{"compound": "C2PN3Cl4", "space_group": "#63", "method": "HSE06", "theoretical least direct gap [eV]": 4.81, "theoretical band gap with spin-orbit coupling [eV]": 4.79}
{"compound": "Na2UGeO6", "space_group": "#84", "method": "HSE06", "theoretical least direct gap [eV]": 4.47, "theoretical band gap with spin-orbit coupling [eV]": 4.18, "theoretical least direct gap with spin-orbit coupling [eV]": 4.18}
{"compound": "Cs4(HSeO4)2(H3AsO4)(SeO4)", "space_group": "P21", "method": "HSE06", "theoretical least direct gap [eV]": 5.85, "theoretical band gap with spin-orbit coupling [eV]": 5.85}
{"compound": "rubidium potassium osmium chloride (RbKOsCl6)", "space_group": "#149", "method": "HSE06", "theoretical least direct gap [eV]": 1.69}